First-principles data

anti-CdI2-type tantalum hemicarbide, +2% isotropic strain within the (0001) plane; SevenNet-0 (machine-learned potential); strain energy: 11.25 meV atom⁻¹; mean in-plane normal stress in the tension-positive convention: 6.330 GPa